First-principles data

[r2SCAN] ScPt2Si in Cmcm, (112) surface: surface energy per unit area = 1.66 J/m2
[r2SCAN+rVV10] cubic Nb1 Ru1 Sb1 in No. 216, (100) facet: surface energy per unit area = 2.47 J/m2